Simulation summary

The P_Se–Mo_W center in 2H-WSe₂ in P6₃/mmc (2H phase, experimental lattice parameters, -1 charge state, Cs symmetry) was studied in HSE06, where its average distance between the defect P atom and 2 neighboring W atoms equals 2.428 Å.

Within HSE06, Mg on Si's site next to interstitial C in 4H-SiC in P63mc (on the quasi-cubic site of Si, net spin 0 μB at charge +2 and 1 μB at charge +1, in a metastable form at charge +2) (remark: it has rearranged away from the named sites; the same atoms are lower as another defect; such values missed their lab check) is found to have a relaxation energy in charge state +2, from the equilibrium geometry of charge state +1 of 0.53 eV, a Huang–Rhys factor on the q = +2 potential energy surface, starting from the q = +1 structure of 8.1, an effective vibrational energy ħΩ of the charge +2 state along the +2/+1 configuration coordinate of 60 meV, a relaxation energy in charge state +1, from the equilibrium geometry of charge state +2 of 0.52 eV, a Huang–Rhys factor on the q = +1 potential energy surface, starting from the q = +2 structure of 8.2 and an effective vibrational energy ħΩ of the charge +1 state along the +2/+1 configuration coordinate of 58 meV.

The removal of one surface atom as Ru(g) on Ru(0001) slab, initially bare, with I surface coverage of 1.3 atoms per square nanometre (in-plane supercell area: 0.76 nm2) was studied in RPBE//r2SCAN+rVV10 (remark: not checked against measurements; an upper bound), where its lowest removal energy found among the sites, with any ligands supplied by the surface equals 7.34 eV.

An In atom (neighbours O at 2.10, 2.13, 2.16, 2.21, 2.23 and 2.36 Å; nearest metal Ga at 3.03 Å; 4.51 Å from the defect) at an O vacancy with one H 3.0 Å away (charge 0; as H on metal; the missing O was bonded to 2 Ga and 1 Zn; the metals nearest to the vacant site are Zn at 2.1 Å, In at 2.1 Å, In at 2.5 Å, Ga at 3.2 Å and Ga at 3.6 Å) in amorphous In-Ga-Zn oxide (In:Ga:Zn = 2:3:1) was studied in LAK on r2SCAN geometries (remark: a learned potential made the glass; this form is never the stable one in HSE06), where its s-like net spin within the atom's PAW radius equals 0.003 electrons, its atomic p spin population (PAW sphere) equals 0.001 electrons and its d contribution to the atomic spin moment inside the PAW sphere equals 0.000 electrons.

Within r²SCAN, the Hᵢ–Sn_In center in InP (charge 0, C3v symmetry, local vibrational mode: the 4th highest of 4, mostly of atoms other than the defect's H, in a phonon gap) (remark: its lab check passed, but had no case like this) is found to have a vibrational frequency in the harmonic approximation of 187 cm^-1.

An O atom (bonded to 2 Ga and 1 Zn; 3.20 Å from the defect) at an O vacancy holding one H (charge +1; as H on metal; the missing O was bonded to 1 In, 2 Ga and 1 Zn; nearest metals Ga at 1.8 Å, Zn at 2.1 Å, Ga at 2.3 Å, In at 2.4 Å and Ga at 3.5 Å) in amorphous In-Ga-Zn oxide (In:Ga:Zn = 1:4:1) was studied in r²SCAN (remark: not checked against measurements; a learned potential made the glass; without the cell's charged background, about 0.2 eV higher per unit of positive charge; with the core hole its sign may differ), where its initial-state O 1s core-level binding energy shift relative to the O average in the defect-free film equals -0.43 eV and its O 1s binding energy shift in the initial-state approximation, relative to the same atom without the defect equals 0.09 eV.

the reaction Ir(hfac)(CO)2(g) + 1/4 CH3OH(g) → Ir(s) + Hhfac(g) + 9/4 CO(g) (Hhfac: hexafluoroacetylacetone (enol), hfac: hexafluoroacetylacetonate) was studied in r2SCAN+rVV10//rev-vdW-DF2 (remark: this method missed its lab check, putting depositions too far uphill), where its ΔE_elec of reaction equals 1.63 eV, its free energy of reaction, ΔG_r, at 200 °C and a partial pressure of 1 bar for each gas equals 0.01 eV, its free energy of reaction, ΔG_r, at 300 °C and a partial pressure of 1 bar for each gas equals -0.29 eV and its free energy of reaction, ΔG_r, at 400 °C and a partial pressure of 1 bar for each gas equals -0.59 eV.

Within r2SCAN+rVV10, a free-standing (110) film of 6 cation layers cut from rutile (P42/mnm) GeO2 (2×1 cell, bare, doped with 1 Si for Ge per 36 Å² cell, dopants in the second cation layer) (remark: not checked against measurements) is found to have a solution energy (taking up α-cristobalite and giving off rutile GeO2) of 0.484 eV per Si and a ΔE_vac(doped) − ΔE_vac(undoped) with ΔE_vac taken as dopant-side face minus far face of 0.06 eV.

The point defect H_N in Si₂CN₄ in Aea2 (site 8b, first coordination shell 1 × C, average site–C distance 1.21 Å) was studied in DD-RSH-CAM (remark: a charge may not be stable; the carriers may be the host's own), where its lowest stable defect charge state equals -4 e.

Within optB88-vdW//rev-vdW-DF2, Al(C2H5)3 adsorbed on Al/Ir-terminated IrAl(110) precovered with 2.9 PF3 per nm² (1.02 nm² cell) (remark: the same calculation in rev-vdW-DF2 missed its lab check on clean surfaces; a bond is so stretched that an adsorbate may be little more than its pieces; an adsorbed state may be short-lived; it may split as it lands) is found to have a chemisorption or physisorption energy (negative if bound) of -1.38 eV and a weakening of adsorption relative to the clean surface (positive if weaker) of 0.67 eV.

Within ωB97M-V//ωB97X-D3(BJ), the gas-phase dissociative electron attachment e⁻ + As(NH2)(NHtBu)2 → As(NHtBu)2 + NH2⁻ (remark: not checked against measurements) is found to have a thermochemical threshold E_th(0 K) of 2.30 eV.

Cu on Zn's site next to Mg on Zn's site in wurtzite ZnO in P63mc (charge 0, spin 1/2, about C1 symmetry, nucleus: O with 4 Zn at 1.97 to 1.98 Å, 4.94 Å from the atom with the most spin) was studied in r2SCAN on HSE06 geometries (remark: in a test radical the isotropic part was over 25% off the all-electron value), where its isotropic part of the ¹⁷O hyperfine tensor equals -2.06 MHz and its anisotropic ¹⁷O hyperfine coupling constant b (A∥ = a + 2b) equals -1.17 MHz.

An added O atom (bonded to 2 Si at 1.62 to 1.65 Å with an angle of 131°; 0.1 Å into the Si from the interface) at interstitial O (charge 0; 0.1 Å into the Si from the interface) in a stack of SiO2 on Si(001) under 1.5% biaxial compression was studied in HSE06 ΔSCF (remark: atoms' shifts narrowly missed their lab check; one small model of the interface; includes this model's interface dipole), where its E_B − ⟨E_B⟩ for O 1s (average taken inside the amorphous SiO₂ without the defect) equals -1.05 eV.

Within r2SCAN+rVV10, a bilayer of GaSe-type Ga2SeTe (Se-Ga-Ga-Te from the bottom) with its upper layer shifted 7/12 of the cell's long diagonal from AbbA AccA stacking (sites lettered from the bottom, anions in capitals, AbbA BaaB is at 1/3) (remark: not checked against measurements) is found to have an energy difference from the AbbA BaaB stacking of 10.06 meV per unit cell, a van der Waals gap (distance between facing atomic planes) of 3.489 Å and an electrostatic potential jump from the vacuum below to the vacuum above of 678.1 mV.

The Zn_Al–N_O center in alpha-Al₂O₃ (charge 0, spin 1, about C1 symmetry, nucleus: O with 4 Al at 1.85 to 2.01 Å, 2.63 Å from the atom with the most spin) was studied in PBEsol on HSE06 geometries, where its isotropic part of the ¹⁷O hyperfine tensor equals -3.60 MHz, its anisotropic ¹⁷O hyperfine coupling constant b (A∥ = a + 2b) equals -5.19 MHz, its quadrupolar coupling constant χ of oxygen-17 equals 1.67 MHz and its Voronoi spin population of the atom equals 0.059 electrons.

Within spin-polarized r2SCAN+rVV10 on geometries relaxed without spin, a parallel-plate capacitor of wurtzite-type Al₀.₆₇Sc₀.₃₃N(0001) with both Pt(111) plates grounded (8 cation planes thick, ordered alloy with zigzag chains of the rarer cation, fcc Pt strained to fit the film, abrupt single-domain model, with 1 N removed and 1 O added for each outermost cation at its top interface, polarized away from the top interface) (remark: not checked against measurements; includes any change in the interface's reconstruction) is found to have an energy change from the stoichiometric interface, relative to N₂ and O₂ at 0 K, uncorrected of -3.21 eV per N replaced.